formula; space group; system; theory; remark; mean Fermi velocity [×10⁵ m/s]
L12 Ag3Mg; -; DFT-r2SCAN optimised crystal structure; PBEsol; -; 13.1
Cu4Si4Y3; Immm, No. 71; r2SCAN-relaxed structure, a < b < c; r²SCAN with spin–orbit coupling; -; 6.05
Pt5TlP; P4/mmm; r2SCAN structure; HSE06; -; 8.06
Al2LaZn2; I4/mmm, No. 139; DFT-r2SCAN optimised crystal structure; r²SCAN; -; 8.13
Li2ZnGe; P63/mmc; r2SCAN structure; HSE06; -; 7.55
CrSi2-type Ge2Ta; -; DFT-r2SCAN optimised crystal structure; HSE06; -; 5.86
rock-salt BiLu; -; DFT-r2SCAN optimised crystal structure; r²SCAN with spin–orbit coupling; without dispersion, so weakly bound layers or chains may lie too far apart; 7.57
RhGe; Pnma; r2SCAN structure, axes b < a < c; PBEsol; -; 4.50